Simulation summary

With ωB97X-D3(BJ), we obtain for the gas-phase oxidative addition TaHCp2 + CH4 → TaH2(CH3)Cp2 a r_C–H (broken bond, product geometry) of 2.32 Å, a C–H Mayer bond order in the product (broken bond) of 0.00, a Ta-C distance in the product (new bond) of 2.28 Å, a Mayer bond order of the new Ta-C bond in the product of 1.01, a Ta-H distance in the product (new bond) of 1.76 Å and a Mayer bond order of the new Ta-H bond in the product of 0.91.
With binary-encounter-Bethe (BEB) theory on G0W0 levels//ωB97X-D3(BJ), we obtain for gaseous ZrF4(CO) (name: carbonyltetrafluorozirconium) (remark: not checked against measurements) a total electron-impact ionization cross section at 200 eV of 10.1 Å², a total electron-impact ionization cross section at 500 eV of 6.64 Å² and a total electron-impact ionization cross section at 1000 eV of 4.22 Å².